{"formula": "N on O's site in amorphous In-Ga oxide (In:Ga = 2:1)", "case": "mean over sites", "xc": "HSE06 (relaxed in HSE06)", "remark": "a learned potential made the glass; not checked against measurements, and a related check on crystals missed; the sites that gave a value needn't be typical", "reaction energy of filling the O vacancy (negative if favourable) (from ½N2, charge 0 when empty and -1 when filled, Fermi level at the conduction band minimum) [eV]": 0.54, "reaction energy of filling the O vacancy (negative if favourable) (from ½N2, charge +2 when empty and -1 when filled, Fermi level at the conduction band minimum) [eV]": 0.99}
{"formula": "alpha-quartz SiO2", "sg": "P3221", "case": "P dopant on a Si site next to a Zr dopant on a Si site, charge +1, atom: Zr with 4 O at 1.91 to 2.03 Å, part of the defect", "xc": "r²SCAN ΔSCF", "remark": "such values missed their lab check, which had only other elements", "core-level Zr 3d binding-energy shift (relative to Zr on Si's site at charge 0) [eV]": 1.24, "initial-state part of the Zr 3d shift (relative to Zr on Si's site at charge 0) [eV]": 1.26, "final-state (screening) part of the Zr 3d shift (relative to Zr on Si's site at charge 0) [eV]": -0.02}
{"formula": "(111)-oriented silicon in which every top surface atom carries one H atom", "case": "etch step (*Si)2Si(OH)2 + H2O(g) → (*Si)Si(OH)3 + *SiH (H2O breaking the Si-Si back bond; once the site has reacted with 1 H2O), 1.15 nm² supercell", "xc": "r²SCAN+rVV10", "remark": "so low a frequency is only rough", "lower bound on the transition state's imaginary frequency [cm-1]": 135}
{"formula": "InGaZnO4 in the amorphous state", "case": "In atom (neighbours O at 2.12, 2.19, 2.20, 2.21 and 2.26 Å; H at 2.06 Å; nearest metal In at 3.22 Å; 2.06 Å from the defect) at interstitial H (charge -1; as H on metal; nearest metals In at 2.1 Å, In at 2.1 Å, Zn at 2.7 Å, Ga at 2.7 Å and In at 2.7 Å)", "xc": "HSE06 on r²SCAN geometries", "remark": "such values missed their lab check, which had only other elements; a learned potential made the glass; usually not the lowest form at this charge; the sign means little, as η is near 1", "quadrupole coupling C_Q of ¹¹⁵In [MHz]": 146, "field-gradient asymmetry η": 0.94}
{"formula": "Ge dangling bond back-bonded to three Ge atoms near the HfO2/Ge(001) interface", "case": "0.4 Å inside the Ge from interface 1, where its top (001) surface meets HfO2", "xc": "HISS", "remark": "one site in one model; shallow levels aren't counted", "stable charge with the Fermi level at the VBM of Ge [e]": 0.00, "stable charge with the Fermi level at the CBM of Ge [e]": -1}
{"formula": "HfO2", "sg": "Pca21", "case": "vacancy of O next to a vacancy of O, charge +1, spin 1/2, on the O site with 3 Hf at a mean 2.10 Å and the O site with 4 Hf at a mean 2.18 Å, about C1 symmetry, nucleus: Hf with 6 O at 2.03 to 2.20 Å, 5.12 Å from the atom with the most spin", "xc": "hybrid DFT (HSE06)", "remark": "hardly checked against measurements for such a metal; the electron may be partly the host's own; the orbital term is left out, and may be large; the isotropic part lacks core polarization", "isotropic ¹⁷⁷Hf hyperfine coupling a [MHz]": 15.5, "axial ¹⁷⁷Hf hyperfine coupling b (A∥ = a + 2b) [MHz]": 1.29}
{"formula": "oxidation of the SiGe model compound Ge(SiH3)2F–H at the Ge–H bond with HO2⁻ in aqueous solution", "case": "stepwise oxidative pathway, 1 M etchant, 3 added explicit waters", "xc": "B3LYP-D4/C-PCM", "remark": "this method missed its lab check; ωB97M-V's barriers for Ge and SiGe are far above those from measured etch rates", "Gibbs energy rise at 25 °C (between the two points that set ωB97M-V's barrier) [kJ/mol]": 92.5}
{"formula": "tetragonal P42/nmc ZrO2 with Ce substituting 6.25% of the cations", "case": "+2% biaxial strain relative to the polar phase's (111) plane, lowest-energy orientation for this phase, one Zr30Ce2O64 SQS cell", "xc": "DFT (r2SCAN)", "remark": "the same calculation in r2SCAN+rVV10 missed its lab check; the tetragonal cell is distorted, and is tetragonal only on average", "energy relative to the polar Pca21 film [meV per formula unit]": 9.9}